Simulation summary

At the r2SCAN level, ordered W0.25Mo0.75 (Fm-3m, No. 225) shows a 450 nm reflectance of 60 %, a 550 nm reflectance of 56 %, a 633 nm reflectance of 59 % and a 650 nm reflectance of 60 %.
At the r2SCAN+rVV10 level, Li2C6H4O8S2·2H2O (P-1, No. 2) shows an elastic shear modulus of 14.1 GPa, a Young's modulus E of 36.3 GPa, a transverse contraction ratio of 0.29, a D_calc of 1.97 g/cm³, a bulk modulus −V(∂P/∂V) of 24.9 GPa and a universal anisotropy factor AU of 4.7.
According to r2SCAN, CrNi5As (P4/mmm) has a mean net atomic charge of Cr from Bader analysis of 0.86 e, a mean net atomic charge of Ni from Bader analysis of -0.13 e and a mean net atomic charge of As from Bader analysis of -0.21 e.
At the HSE06 level, Li5IrO5 (C2/m, No. 12) shows a theoretical bandgap energy of 0.0 eV.